Computed values

Within PBE+D3(BJ), W2Mo2S7Se [P3m1] is found to have a formation energy of -0.9 eV per atom.

Within r2SCAN, a freestanding sheet of Mo3 Se4 Te2 (remark: doubtful: it includes the strain energy of another functional's geometry) is found to have a formation energy of -0.4 eV per atom.

Within PBEsol, lutetium tantalate [#31] is found to have a formation energy of -3.1 eV per atom.

Within SevenNet-0 (machine-learned potential), HZO [#166] is found to have a formation energy of -3.4 eV per atom.

Within PBE, MoNbCN [Pm] is found to have a formation energy of -0.5 eV per atom.

AgAuS [Cmcm] was studied in LDA, where its formation energy equals 0.1 eV per atom.

Experimentally, AgBr (Fm-3m) has a formation enthalpy of -99.5 kJ/mol (298 K). silver bromide [#216] was studied in r2SCAN, where its formation energy equals -0.5 eV per atom.

As2 Ga1 In2 P1 [#8] was studied in PET-OMat-S (machine-learned potential), where its formation energy equals -0.3 eV per atom.

Within PBEsol+D3, Al4 As1 P3 [#8] (remark: doubtful: it includes the strain energy of another functional's geometry) is found to have a formation energy of -0.5 eV per atom.

Cu1 F3 Fe1 [#14] was studied in PBE+U, where its formation energy equals -2.0 eV per atom.

SnPb5Ge6 [P-4m2] was studied in revPBE, where its formation energy equals 0.2 eV per atom.

Within PBE+U, Fe3 Na4 O6 Tl2 [#15] is found to have a formation energy of -1.3 eV per atom.